Computed values

| Crystal | Space group | System | Functional | Result |
|---|---|---|---|---|
| TlSbTe₂ | R3̄m | - | r²SCAN+rVV10 | bulk modulus 36 GPa |
| PbSb2O6-type CaSb2O6 | P-31m | temperature: 300 | r²SCAN | lattice thermal conductivity along c at 300 K by the Boltzmann equation in r2SCAN 6.11 W/(m K) |